Calculated properties

crystal  symmetry  system  method  remark  result
MgRhZn  Imma  on the lattice of MgAgZn  HSE06 hybrid DFT  -  DOS within ~0.2 eV of E$_{F}$ 0.449 states/eV per atom
La$_{2}$ZnNiSb$_{2}$  P-6m2  -  DFT-LDA  -  DOS within ~0.2 eV of E$_{F}$ 0.767 states/eV per atom
Ti$_{6}$GaN  R-3  -  DFT (PBEsol)  -  DOS within ~0.2 eV of E$_{F}$ 1.008 states/eV per atom; Hill shear modulus 62.87 GPa; VRH Young's modulus 163.8 GPa; C11 223.6 GPa; C12 89.03 GPa; C13 90.34 GPa
Co$_{3}$Si  P6$_{3}$/mmc  -2.4% uniaxial strain along [0001]  HSE06 hybrid DFT  -  DOS within ~0.2 eV of E$_{F}$ 0.473 states/eV per atom; energy relative to the unstrained structure 9.163 meV/atom; axial stress under uniaxial loading (tensile positive) -12.14 GPa
ordered Hf$_{3}$Te$_{0.5}$Se$_{1.5}$  Amm2  +1% biaxial strain in the (001) plane  r²SCAN+D3(BJ)  -  DOS within ~0.2 eV of E$_{F}$ 0.331 states/eV per atom; energy relative to the unstrained structure 3.537 meV/atom; mean biaxial stress (tension positive) 2.492 GPa
SrPdAuSi2  I-4m2  -  rev-vdW-DF2  -  DOS within ~0.2 eV of E$_{F}$ 0.447 states/eV per atom
ZrMo$_{5}$  Cmmm  -  HISS  doubtful: the k-mesh, or the interpolation on it, may be too coarse  DOS within ~0.2 eV of E$_{F}$ 0.370 states/eV per atom
TaW$_{3}$Mo$_{4}$  Pmmm  on the lattice of TaV3Mo4  r2SCAN meta-GGA  doubtful  DOS within ~0.2 eV of E$_{F}$ 0.468 states/eV per atom
BaRhO2  Cmcm  -  DFT-LDA  -  DOS within ~0.2 eV of E$_{F}$ 0.479 states/eV per atom
Ta$_{3}$Mo$_{2}$  I4/mmm  -  DFT-LDA  -  DOS within ~0.2 eV of E$_{F}$ 0.752 states/eV per atom
CdSnO$_{2}$  I-42d  -  OFR2  -  DOS within ~0.2 eV of E$_{F}$ 0.157 states/eV per atom
MgScInGa  Pmmm  -  r2SCAN meta-GGA  -  DOS within ~0.2 eV of E$_{F}$ 0.295 states/eV per atom; avg. Fermi velocity v$_{F}$ 7.994 10⁵ m/s; Drude plasma energy ħω_p averaged over directions 5.210 eV; directionally averaged resistivity–mean free path product 15.85 10⁻¹⁶ Ω m²
MnFe$_{7}$N$_{2}$  I4/mmm  -  PBEsol+SOC  not the ground state  DOS within ~0.2 eV of E$_{F}$ 1.087 states/eV per atom; largest local magnetic moment (spin contribution) 2.962 Bohr magnetons; maximum magnitude of the site-projected orbital moment 0.095 Bohr magnetons
TiAl3-type TaNi$_{3}$  -  -3.6% biaxial strain in the (001) plane  WC  -  DOS within ~0.2 eV of E$_{F}$ 0.373 states/eV per atom; avg. Fermi velocity v$_{F}$ 4.457 10⁵ m/s
NbV$_{2}$CN$_{2}$  Amm2  on the lattice of NbMo2CN2  SCAN  -  DOS within ~0.2 eV of E$_{F}$ 0.628 states/eV per atom
ZrAg$_{5}$  Cmmm  on the lattice of ZrPd5  DFT (PBEsol)  -  DOS within ~0.2 eV of E$_{F}$ 0.677 states/eV per atom